Simulation summary

When Pd7AuNi4Zn4 (Immm) (two solute atoms near each other) is calculated with DFT (PBEsol) (remark: doubtful: the cells may differ in a second way, such as a distortion that only some of them made, so their differences needn't come from the stated change), the energy of the pair relative to the two isolated defects is -0.320 eV.
We ran hybrid DFT (HSE06) on Ag2In9Pb (Cm) (two solute atoms near each other) (remark: doubtful: it includes the strain energy of another functional's geometry) and found that its energy of the pair relative to the two isolated defects is -0.049 eV.